Computed values

RPBE//rev-vdW-DF2 run on reaction RuCp2* → Ru(cyclo[CCHCHCHCH])(Cp)* + H* on Ru(0001) precovered with 7.5 NH per nm², supercell area of 1.59 nm² (remark: it binds differently on the clean surface) finished: energy of the transition state less that on the clean surface, both relative to the gas = 0.78 eV
optB88-vdW//rev-vdW-DF2 run on H2* → 2 H* on Cp-precovered Mo(110) (1.7 Cp/nm²), supercell area of 1.75 nm² (remark: the same calculation in rev-vdW-DF2 missed its lab check on clean surfaces' barriers; the clean surface's cell may differ in width) finished: energy of the transition state less that on the clean surface, both relative to the gas = 0.02 eV